{"formula": "Mo8IrSc7O32", "sg": "C2/m", "xc": "HSE06", "E_f [eV/atom]": -2.5}
{"formula": "Bi2Ba2O5", "sg": "Pbam", "xc": "r2SCAN+U", "E_f [eV/atom]": -2.2}
{"formula": "SnTi2B3", "sg": "P-3m1", "xc": "r²SCAN", "E_f [eV/atom]": -0.8}
{"formula": "CoMn5V4", "sg": "C2/m", "xc": "r²SCAN", "E_f [eV/atom]": -0.2}
{"formula": "Zn9CuNi12RbSb2", "sg": "Pmm2", "xc": "r²SCAN", "E_f [eV/atom]": -0.2}
{"formula": "Ti6YS13Cl", "sg": "R3", "xc": "HSE06+D3", "E_f [eV/atom]": -1.5}
{"formula": "IrBH", "sg": "P4/nmm", "xc": "r²SCAN", "E_f [eV/atom]": 0.1}
{"formula": "Na2SrGeSb2P6O24", "sg": "C2/c", "xc": "r²SCAN", "E_f [eV/atom]": -2.3}
{"formula": "AlCaBO4", "sg": "P21", "xc": "r²SCAN", "E_f [eV/atom]": -3.1}
{"formula": "Al2ZnPd2", "sg": "P4/mbm", "xc": "r²SCAN", "E_f [eV/atom]": -0.7}
{"formula": "KRu4Rh4Ga6Bi2", "sg": "P4/mmm", "xc": "r²SCAN", "E_f [eV/atom]": -0.4}
{"formula": "Ga2Os5Si6", "sg": "I4122", "xc": "r2SCAN+rVV10", "E_f [eV/atom]": -0.3}
{"formula": "LaPS", "sg": "Pnma", "xc": "r2SCAN+rVV10", "E_f [eV/atom]": -1.9}
{"formula": "AlVB4", "sg": "Immm", "xc": "r²SCAN", "E_f [eV/atom]": -0.4}
{"formula": "ordered In0.25Ga0.75As0.75P0.25", "sg": "Pmn21", "xc": "r2SCAN+rVV10", "E_f [eV/atom]": -0.4}
{"formula": "CrAg3F6", "sg": "R-3c", "xc": "r²SCAN", "E_f [eV/atom]": -1.9}
{"formula": "NiSi", "sg": "P4/nmm", "measured": "NiSi (Pnma): formation enthalpy -20.6 kcal/mol (298 K)", "xc": "r²SCAN", "E_f [eV/atom]": -0.4}
{"formula": "NiCo2W2TaB3", "sg": "P21/c", "xc": "r²SCAN", "E_f [eV/atom]": -0.5}
{"formula": "Mo2WC3", "sg": "R32", "xc": "r²SCAN", "E_f [eV/atom]": -0.2}
{"formula": "Zn2NCl", "sg": "Pna21", "xc": "r²SCAN", "E_f [eV/atom]": -0.6}
{"formula": "AlP", "sg": "P63cm", "measured": "AlP (F-43m): formation enthalpy -166.5 kJ/mol (single crystal, 298 K)", "xc": "r²SCAN", "E_f [eV/atom]": -0.5}
{"formula": "Sc8Cs2Ge4N3", "sg": "I4/mmm", "case": "spin-paired calculation", "xc": "r²SCAN", "E_f [eV/atom]": -1.1}
{"formula": "AlF3", "sg": "Cmmm", "measured": "AlF3 (R-3c): formation enthalpy -1510.4 kJ/mol, or -3.9136 eV/atom (single crystal, 298.15 K, fluorine combustion calorimetry)", "xc": "r²SCAN", "E_f [eV/atom]": -3.8}
{"formula": "Pd3Se8", "sg": "P1", "xc": "r²SCAN", "E_f [eV/atom]": -0.3}
{"formula": "LaPt", "sg": "Pnma", "measured": "LaPt (Cmcm): formation enthalpy -199 kJ/mol (298 K, high temperature calorimetry)", "xc": "r²SCAN", "E_f [eV/atom]": -1.3}
{"formula": "Ga2Sc2ZnO7", "sg": "P-6m2", "xc": "r²SCAN", "E_f [eV/atom]": -2.7}
{"formula": "Zr30In4BCBi18", "sg": "Pmc21", "xc": "r²SCAN", "E_f [eV/atom]": -0.5}
{"formula": "Be3TeSe2", "sg": "Imm2", "xc": "r2SCAN+rVV10", "E_f [eV/atom]": -0.8}
{"formula": "Fe6O7", "sg": "P1", "xc": "r2SCAN+U+rVV10", "E_f [eV/atom]": -1.5}
{"formula": "LaY10Ta4TcO28", "sg": "P2", "xc": "r²SCAN", "E_f [eV/atom]": -3.5}
{"formula": "AgCuPt2Sr5Sb4Cl2", "sg": "R3m", "xc": "r2SCAN+rVV10", "E_f [eV/atom]": -1.3}
{"formula": "Au2Pt3", "sg": "Cmcm", "xc": "r²SCAN", "E_f [eV/atom]": 0.0}